According to PBEsol + Boltzmann transport with a constant mean free path, Li3Zn2Sn4 [P63/mmc] (r2SCAN structure) (remark: the same calculation in r2SCAN missed its lab check) has a weak-field ordinary Hall coefficient at 295 K with the magnetic field along the a axis of 11.5 ×10⁻¹⁰ m³/C, a normal Hall coefficient at 295 K in a weak magnetic field parallel to c (negative for n-type conduction) of 13.2 ×10⁻¹⁰ m³/C and an ordinary ⟨RH⟩ (295 K, B → 0, orientation average) of 12.0 ×10⁻¹⁰ m³/C.